Compound & Case & Functional & Remark & Segregation energy relative to the film center (negative = favorable) [eV per Al] \\
\hline
unsupported (001) nanosheet comprising 6 cationic layers of antipolar Pbca-ZrO$_2$ & indices referred to a 10.1 × 5.3 × 5.1 Å cell, clean surfaces, 2 Al substituting for Zr and 1 O vacancy per 53 Å² surface cell, dopants in the second cation layer from the surface & LDA on r²SCAN+rVV10 geometries & the same calculation in r2SCAN+rVV10 missed its lab check; includes a lasting rearrangement of the host; the doped film is only metastable with the dopants in the middle; includes a rearrangement of a face with the dopants in the middle & -0.760 \\
free-standing (101) slab of tetragonal (P42/nmc) HfO$_2$ with 6 cation layers & indexed on a 3.6 × 3.6 × 5.2 Å cell, with 2 H2O taken up on each face, doped with 2 Al for Hf and 1 O vacancy per 45 Å² cell, dopants in the second cation layer at the face with the lower vacuum level before doping & r²SCAN+rVV10 & this method missed its lab check; includes the doped film's leaving its phase & -0.089 \\